DFT results

orthorhombic Lu2InGe in Amm2
functional: mBEEF
density of states N(E) averaged over approximately EF ± 0.2 eV: 0.548 states/eV per atom
average Fermi velocity: 4.528 10⁵ m/s

tetragonal TiNbRu6 in P4/mmm
functional: r2SCAN
density of states N(E) averaged over approximately EF ± 0.2 eV: 1.133 states/eV per atom